Ba2MgSn6 (P-3m1) was studied in MVS (remark: doubtful), where its density of states within about 0.2 eV of the Fermi level equals 0.392 states/eV per atom.
Within LDA, the AgZrHf(100) surface (I4mm) (film 8.0 angstroms in thickness) is found to have a density of states within about 0.2 eV of the Fermi level of 1.110 states/eV per atom.
Within r²SCAN+SOC, the SnTi3C(100) surface (P4/mbm) (film 8.9 angstroms in thickness) is found to have a density of states within about 0.2 eV of the Fermi level of 0.867 states/eV per atom.
Within OFR2, the (10-10) surface of AuSn2Sb (R-3m) (7.3 Å film) (remark: doubtful) is found to have a density of states within about 0.2 eV of the Fermi level of 0.318 states/eV per atom.
Within r²SCAN, TaZr2Si2 (P4/mbm) is found to have a density of states within about 0.2 eV of the Fermi level of 0.382 states/eV per atom.
Within HSE12s+SOC, ReO3 (P6/mmm) is found to have a density of states within about 0.2 eV of the Fermi level of 0.158 states/eV per atom and a mean Fermi velocity of 8.487 10⁵ m/s.
Within PBEsol, the RuNiBaGe2(100) surface (I-4m2) (film 6.1 angstroms in thickness) is found to have a density of states within about 0.2 eV of the Fermi level of 0.510 states/eV per atom.
the ordered Sb2Se0.5Te2.5(100) surface (Imm2) (film 8.7 angstroms in thickness) was studied in HSE06, where its density of states within about 0.2 eV of the Fermi level equals 0.323 states/eV per atom.
the Ag8Sb(100) surface (I4/mmm) (film 4.3 angstroms in thickness) was studied in HSE06, where its density of states within about 0.2 eV of the Fermi level equals 0.369 states/eV per atom.
Within HSE06, the C14 V2Ta(10-10) surface (film 8.7 angstroms in thickness) is found to have a density of states within about 0.2 eV of the Fermi level of 0.659 states/eV per atom.
the Cu3RuY4(110) surface (P4/mmm) (film 7.2 angstroms in thickness) was studied in HSE06, where its density of states within about 0.2 eV of the Fermi level equals 0.636 states/eV per atom.
A film, in (100) orientation, of CuPd2Hf (t_film ≈ 8 Å, surface ∥ parent {110}_tet, Li replacing the outermost Cu) was studied in vdW-DF3-opt2, where its density of states within about 0.2 eV of the Fermi level equals 0.806 states/eV per atom.
the Co2ZrMg(110) surface (Fm-3m) (film 6.5 angstroms in thickness) was studied in r²SCAN+rVV10, where its density of states within about 0.2 eV of the Fermi level equals 0.875 states/eV per atom.
the Ga2Mg(110) surface (I4/mmm) (film 8.6 angstroms in thickness) was studied in PBEsol, where its density of states within about 0.2 eV of the Fermi level equals 0.390 states/eV per atom.
the Zr5S2(001) surface (C2/c) (film 15.9 angstroms in thickness) was studied in LDA, where its density of states within about 0.2 eV of the Fermi level equals 0.847 states/eV per atom.
Within SG4, the Zn2PdY3(110) surface (P4/mmm) (film 7.5 angstroms in thickness) (remark: doubtful) is found to have a density of states within about 0.2 eV of the Fermi level of 0.962 states/eV per atom.